Task: estimate the hybrid DFT (HSE06) result for the V_Al-Ca_La associate in rhombohedral lanthanum aluminate (space group R-3c) (remark: a level of Ca_La–v_Al may be missing).
Answer: metastable transition level above valence band (-1/-2) 1.47 eV, metastable transition level below conduction band (-1/-2) 3.99 eV, metastable transition level above valence band (-2/-3) 1.61 eV, metastable transition level below conduction band (-2/-3) 3.85 eV, metastable transition level above valence band (-3/-4) 1.16 eV and metastable transition level below conduction band (-3/-4) 4.30 eV